Computed values

Q: What does hybrid DFT (HSE06) give for a Mg₂GeSe₄(101) slab (I4̄2m, no. 121) (5.2 Å thick)?
A: The calculated band gap is 3.32 eV.
Experiment gives bulk Mg2GeSe4 (orthorhombic, Pnma) a band gap of 2.02 eV (single crystal).

Task: estimate the rev-vdW-DF2 result for InAl2Ga3Te3Se3 (Cm).
Answer: calculated band gap 0.81 eV

Q: What does HISS give for a MgCu₂GeSe₄(100) slab (I4̄2m, no. 121) (5.7 Å thick)?
A: The calculated band gap is 3.26 eV.

Q: What does HISS give for a 2D form of PH₄Br (phosphonium bromide) (P4/nmm, no. 129) (thickness of 3 layers)?
A: The calculated band gap is 5.03 eV.